Computed values

At the LAK on r²SCAN geometries level, a Ga atom (bonded to 4 O; 3.40 Å from the defect) at interstitial H (charge -1; as H on metal; nearest metals Ga at 1.7 Å, Zn at 1.7 Å, Ga at 3.0 Å, In at 3.3 Å and Ga at 3.4 Å) in amorphous form of InGaZnO₄ (remark: such values missed their lab check; a learned potential made the glass; the structure isn't a minimum in HSE06; usually not the lowest form at this charge; the sign means little, as η is near 1) shows a quadrupole coupling C_Q of ⁷¹Ga of 17.0 MHz.